First-principles data

Formula  Symmetry  Case  Method  Remark  Result
HfPdNiAl  P63mc  (11-20) surface, 10.4 Å film  hybrid DFT (HSE06)  -  density of states within about 0.2 eV of the Fermi energy 0.434 states/eV per atom
Ga5NAs4  Imm2, no. 44  -  DFT-PBEsol  -  cell volume per atom 20 Å³ per atom
plumbous oxide (PbO)  Pnma, no. 62  two-dimensional crystal, 1 monolayer  r²SCAN+rVV10  -  ionization energy 5.0 eV
Sr3NBi (11-20)  P63/mmc, no. 194  7.2 Å thick layer  PBEsol+D3(BJ)  doubtful: it includes the strain energy of another functional's geometry  surface energy 1.0 J m⁻²
Ag5Cu4  Fmm2  (100) surface, 7.8 Å film  DFT (LDA)  doubtful: it includes the strain energy of another functional's geometry  surface energy 1.7 J m⁻²
TiVN (11-20)  P3m1, no. 156  8.7 Å thick layer  DFT (r2SCAN)  doubtful  electron work function 3.2 eV
YScSe2  R-3m, no. 166  sulfur substitutional on selenium, 1/14 substitution  AM05  -  density of states within about 0.4 eV of the Fermi energy 0.532 states/eV per atom
W2Mo3  I4/mmm  -  hybrid DFT (HSE06)  -  calculated band-gap energy 0.0 eV